Computed values

formula  space group  theory  result  experiment
bismuth pyrotitanate  C2/m, monoclinic  hybrid DFT (HSE06)  calculated minimum direct energy gap 3.86 eV; calculated fundamental gap including spin–orbit effects 3.44 eV; calculated smallest direct gap including spin–orbit coupling (SOC) 3.44 eV  Bi2Ti2O7 (Fd-3m): band gap = 2.9 eV (powder); Bi2Ti2O7 (pyrochlore, Fd-3m): band gap = 2.8 eV (approximate)
RbCuMgF6  Imma, orthorhombic  DFT (r2SCAN)  net spin moment 0.00 μ_B/atom  -